Calculated properties

With r²SCAN, we obtain for the bismuth iron oxide Bi2FeO6 in P4_2/mnm a modulus of the Fe atomic spin moment with SO coupling of 3.71 μB.
With r²SCAN+rVV10, we obtain for MoTeSe in R3m a lattice strain on going from bulk to free-standing monolayer of -0.2 %, a bulk interlayer spacing of 6.81 Å and a shortest interlayer contact distance d_min of 3.89 Å.
With r²SCAN+rVV10 with HSE06 band edges, we obtain for the P interstitial (P_i) in molybdenite (molybdenum disulfide) in P6_3/mmc a number of unpaired electrons in the +2 charge state of 1, a number of unpaired electrons in the +1 charge state of 0.00 and a number of unpaired electrons in the -1 charge state of 0.00.
With r²SCAN, we obtain for the dilute limit of Bi doping in chromium palladium nitride Cr3PdN in P-4m2 (remark: it replaces Pd) a solution energy at the solubility limit of 1.08 eV and a volume change of 10.7 Å³ per solute atom.
With r²SCAN with HSE06 band edges, we obtain for a Ge self-interstitial (Ge_i) in clinoenstatite-type magnesium metagermanate (remark: further charges may be stable) a (4+/2+) level relative to the valence band maximum of 1.74 eV, a (4+/2+) level's depth below the conduction band minimum of 2.85 eV, a (2+/0) level relative to the valence band maximum of 3.07 eV and a (2+/0) level's depth below the conduction band minimum of 1.52 eV.
With r²SCAN, we obtain for the (10-11) surface of C40 TiSi2 in P6222 (ending in 2 Si over Si and, on the other side, ending in Si over TiSi) a mean surface energy γ of 1.92 J m-2 and a half the trace of the mean surface stress tensor (tensile positive) of 0.7 N/m.
Calculations on the (010) facet of Au2(SeO3)2(SeO4) in Cmc2_1 (outermost layer Au2Se2O4, subsurface Se, from the bulk band edges) with HSE yield a conduction band minimum below the vacuum level of 5.86 eV.
With r²SCAN, we obtain for ordered Al2CSe0.5S0.5 in I-4 an energy above hull (E_hull) of 8 meV atom⁻¹, a cohesive energy of the solid of 5.02 eV per atom and a calculated density of 3.19 g/cm3.
Calculations on N on As's site in Ti2RhIrAs2 in Pm (site 1b at 0.12 0.5 0.88) with HSE yield a (3−/4−) level relative to the valence band maximum of 1.31 eV and a (3−/4−) level's depth below the conduction band minimum of 0.42 eV.
With r²SCAN with HSE06 band edges, we obtain for S on O's site in hexagonal Y2O2S in P-3m1 (in the growth that favours it most) a formation energy with the Fermi level at midgap of 1.72 eV.
With r²SCAN+rVV10, we obtain for ordered W0.5Mo0.5Se2 in P-6m2 a formation energy from the elements of -0.68 eV per atom.
Calculations on the Zn-C pair (Zn_Al–C_N) in aluminum nitride with HSE (remark: C_N–Zn_Al(+4) can rearrange into a lower defect; C_N–Zn_Al(+4) may not be converged; C_N(+4) may not be converged) yield a binding energy of the complex for C_N⁴⁺ + Zn_Al⁰ → (C_N-Zn_Al)⁴⁺ (positive = bound) of 3.69 eV.